Simulation summary

| Compound | System | Functional | Remark | Infrared intensity per cell for polarization perpendicular to the surface [km/mol] |
|---|---|---|---|---|
| α-cristobalite SiO2(101) slab bearing 4.9 single silanols (≡Si-OH) per square nanometer of surface | band of the Si-O stretch of OH bonded to Si (mixed with the bend of OH bonded to Si; motion of the slab's own bonds; 6 modes per cell) at the reacting site before the step O-H* + SiMe2(NMe2)2 → O-SiMe2(NMe2)* + HNMe2, 1.6 nm² surface cell | r2SCAN+rVV10 | not checked against measurements | 470 |